Formula & Symmetry & Theory & Result & observed \\
\hline
SrLa5Zn4 & P4/mmm & DFT (r2SCAN) & bulk modulus 34 GPa & - \\
F2NbO4Rb5 & Amm2 & DFT (r2SCAN) & distance to the next valence band 0.01 eV & - \\
Tl2VCl5 & P4/mmm & r2SCAN+U+rVV10 & band centre from the valence band top (filled shells, Cl 3p) -2.28 eV & - \\
In2LaMg2Sr2 & R-3m & DFT (r2SCAN) & permittivity at 633 nm (ε1) -1.2; permittivity at 633 nm (ε2) 17 & - \\
AgAs2Y & Pnma & DFT (r2SCAN) & absorption of a small sphere in water (400 to 700 nm) 13 μm²/μm³; absorption of a small sphere in water (700 to 1350 nm) 3.5 μm²/μm³ & - \\
C9H10ClNO5S & P-1 & r2SCAN+rVV10 & mean Bader basin volume (C) 9.6 Å³; mean Bader basin volume (H) 5.3 Å³; mean Bader basin volume (O) 16.6 Å³; mean Bader basin volume (N) 6.7 Å³; mean Bader basin volume (S) 15.9 Å³; mean Bader basin volume (Cl) 27.6 Å³ & - \\
P2Sc3Se & P6_3/mmc & DFT (r2SCAN) & mean Bader charge (Sc) 1.68 e; mean Bader charge (P) -1.83 e; mean Bader charge (Se) -1.37 e & - \\
BaCu2SSe3Sn & P1 & hybrid DFT (HSE06) & calculated least direct gap 1.75 eV; calculated band gap with spin-orbit coupling 1.73 eV; calculated least direct gap with spin-orbit coupling 1.73 eV & BaCu2SSe3Sn (P31): band gap 1.55 eV \\
FePZr & P4/nmm & DFT (r2SCAN) & plasma frequency 2.25 eV; rms Fermi velocity 3.14 ×10⁵ m/s; resistivity times mean free path 33.2 ×10⁻¹⁶ Ω m²; lowest plasma frequency 2.00 eV; highest plasma frequency 2.36 eV; resistivity times mean free path along best axis 29.8 ×10⁻¹⁶ Ω m² & - \\
Fe2Pt8Au & C2/m & DFT (r2SCAN) & states at the Fermi level per eV per atom of its element (Fe 3d) 0.59; states at the Fermi level per eV per atom of its element (Pt 5d) 0.63; states at the Fermi level per eV per atom of its element (Au 5d) 0.23 & - \\
RaBe(PO4)F & Cc & r2SCAN shifted to the HSE06 gap & refractive index at long wavelengths 1.65; electronic permittivity 2.71; refractive index at 589 nm 1.66; birefringence at long wavelengths 0.008; birefringence at 589 nm 0.009; Abbe number 86 & - \\
F6PbZn2 & P-31m & r2SCAN shifted to the HSE06 gap & refractive index at 589 nm (across c) 1.63; refractive index at 589 nm (along c) 1.64 & - \\
Pt7Si2Sr3 & R-3m & DFT (r2SCAN) & interband ε2 (0.5 eV) 57; interband ε2 (0.75 eV) 43; interband ε2 (1 eV) 40; interband ε2 (1.25 eV) 38; interband ε2 (1.5 eV) 25; interband ε2 (2 eV) 11 & - \\
La2OS2 & Ibam & DFT (r2SCAN) & electrons per atom (filled shells, S 3p) 4.7; band centre from the valence band top (filled shells, S 3p) -1.39 eV & - \\
TaNb2In & P4/mmm & DFT (r2SCAN) & mean Bader charge (Ta) 0.00 e; mean Bader charge (Nb) 0.31 e; mean Bader charge (In) -0.63 e & - \\
CrPt7 & Fm-3m & DFT (r2SCAN) & bulk modulus 251 GPa & - \\
Ir2Ni2Ti3 & C2/m & DFT (r2SCAN) & resistivity times mean free path along worst axis 17.8 ×10⁻¹⁶ Ω m² & - \\
double perovskite IrLa2MgO6 & - & DFT (r2SCAN) & elastic constant (C44) 60.6 GPa; elastic constant (C55) 55.5 GPa; elastic constant (C66) 94.9 GPa; elastic constant (C15) 16.5 GPa; elastic constant (C25) 5.3 GPa; elastic constant (C35) -7.9 GPa & - \\
Hf3MnPt12 & P4/mmm & DFT (r2SCAN) & sizes of spin moments (with spin-orbit coupling, Mn) 4.22 μB; net spin moment (with spin-orbit coupling) 4.95 μB per formula unit & - \\
Sb4Y3Zr & Cmmm & r2SCAN+rVV10 & plasma frequency 3.50 eV; rms Fermi velocity 6.80 ×10⁵ m/s; resistivity times mean free path 27.6 ×10⁻¹⁶ Ω m²; lowest plasma frequency 3.38 eV; highest plasma frequency 3.56 eV; resistivity times mean free path along best axis 26.5 ×10⁻¹⁶ Ω m² & - \\
Ba2LaS3 & C2/m & r2SCAN+rVV10 & field gradient Vzz (La) 1.49 ×10²¹ V/m²; field gradient's asymmetry (La) 0.19; quadrupole coupling size (La) 7.40 MHz; highest NQR line (La) 1.58 MHz & - \\
Fe13Ge3 & Pm-3m & r2SCAN + SOC & orbital moments (spins along a, Ge) 0.003 μB & - \\
HfMo6Nb5 & Immm & DFT (r2SCAN) & width of hyperbolic range 0.00 eV; mean interband ε2 from 800 to 2500 nm 36 & - \\
Pd2RuY4 & R-3m & DFT (r2SCAN) & mean Bader basin volume (Y) 17.2 Å³; mean Bader basin volume (Ru) 27.1 Å³; mean Bader basin volume (Pd) 34.2 Å³ & - \\